[PBEsol] Sn diffusion along the Σ7 (21-30)[0001] symmetric tilt grain boundary in hcp Ru (remark: the same calculation in r2SCAN missed its lab check): activation enthalpy of diffusion in the [0001] direction, including any defect formation enthalpy = 3.58 eV, activation enthalpy of diffusion in the [4-510] direction, including any defect formation enthalpy = 4.67 eV, minimum activation energy over directions, referenced to bulk diffusion = -1.48 eV, minimum Qgb plus segregation energy, relative to lattice diffusion = -3.13 eV
[RPBE on r2SCAN geometries] ZrC (space group Fm-3m), dissolved Os, rich limits set by the pure elements or spontaneous vacancies, ignoring other compounds (remark: the same calculation in r2SCAN missed its lab check; this route is in doubt): activation energy for Zr-vacancy-mediated diffusion at equilibrium under Zr-rich conditions, referenced to the most stable site = 9.47 eV, C-rich equilibrium activation enthalpy of diffusion via V_Zr, with its most stable site as the zero of energy = 8.59 eV